First-principles data

zircon-type ScPO4 [I41/amd] (-0.75% uniaxial strain along [110]) was studied in DFT (PBEsol) (remark: without LO-TO splitting), where its top zone-centre optical mode equals 1055 1/cm.